| Crystal | Space group | Method | Result |
|---|---|---|---|
| orthorhombic Cu₅Hg₂Al | Fmmm, #69 | mBEEF | electronic DOS in a window of about ±0.4 eV centered on the Fermi energy 0.237 states/eV per atom |
| monoclinic Pb₂Ti₄O₉ClF | Cm, #8 | DFT (LDA) | atomic volume 13.1 A^3/atom |